Computed values

Cu1 F1 O2 Sr2 (R3̄m) / DFT-r2SCAN / bulk modulus: 60 GPa
Pt2 Rh1 Sc4 Zn1 (R3̄m) / DFT-r2SCAN / bulk modulus: 131 GPa
La2IrIn8 (P4/mmm) / DFT-r2SCAN / bulk modulus: 67 GPa
As1 Na1 Pb1 (P6₃mc) / r2SCAN+rVV10 / bulk modulus: 26 GPa
Li4 P2 Sr1 (R3̄m) / DFT-r2SCAN / bulk modulus: 44 GPa
As1 Ba1 Zr1 (P4/nmm) / r2SCAN+rVV10 / bulk modulus: 27 GPa
Au1 Cu1 Nb2 S4 (P3̄m1) / DFT-r2SCAN / bulk modulus: 112 GPa
Au1 Ga1 La1 (Imm2) / DFT-r2SCAN / bulk modulus: 78 GPa
CrTiVTe4 (Cm) / DFT-r2SCAN / bulk modulus: 51 GPa
Ba2Zn3Sn (Fmmm) / DFT-r2SCAN / bulk modulus: 35 GPa
Sc4 Sn1 Te4 (C2/m) / r2SCAN+rVV10 / bulk modulus: 48 GPa
Ca2 Ga1 Ir3 (R3̄m) / DFT-r2SCAN / bulk modulus: 149 GPa
NbAu2 (P6/mmm) / DFT-r2SCAN / bulk modulus: 197 GPa
TbB2 (P6/mmm) / DFT-r2SCAN / bulk modulus: 168 GPa
Re2P5 (P-1) / DFT-r2SCAN / bulk modulus: 175 GPa
Ag2 Bi1 Sb1 Sr1 (P4/nmm) / r2SCAN+rVV10 / bulk modulus: 58 GPa
C₆H₁₂O (Pc) / r2SCAN+rVV10 / bulk modulus: 11 GPa
Ag2Se (Pnma) / DFT-r2SCAN / bulk modulus: 63 GPa
Ba1 O8 P2 Sn1 (P3̄) / DFT-r2SCAN / bulk modulus: 54 GPa
AuCu3-type MgPd₃ / DFT-r2SCAN / bulk modulus: 143 GPa
Au1 In4 Pd1 Sr2 (Amm2) / DFT-r2SCAN / bulk modulus: 52 GPa
Ag1 Au2 Sr1 Zn1 (I4̄m2) / DFT-r2SCAN / bulk modulus: 70 GPa
Cu1 Hf2 P1 (P2₁/m) / DFT-r2SCAN / bulk modulus: 166 GPa
In1 Zn1 Zr3 (P2₁/m) / DFT-r2SCAN / bulk modulus: 105 GPa
HfNb2C2 (Immm) / DFT-r2SCAN / bulk modulus: 214 GPa
YRhIr2Ga4 (R-3m) / DFT-r2SCAN / bulk modulus: 141 GPa
FeRuIr6 (P4/mmm) / DFT-r2SCAN / bulk modulus: 335 GPa
La2MgRh4Ge3 (P-4m2) / DFT-r2SCAN / bulk modulus: 127 GPa
Mn2VSbO6 (P21/c) / r2SCAN+U / bulk modulus: 187 GPa
As1 K1 Zn1 (P6₃/mmc) / r2SCAN+rVV10 / bulk modulus: 38 GPa
Gd₂O₂Te (gadolinium oxytelluride) (I4/mmm) / DFT-r2SCAN / bulk modulus: 82 GPa
γ-TiCu / DFT-r2SCAN / bulk modulus: 145 GPa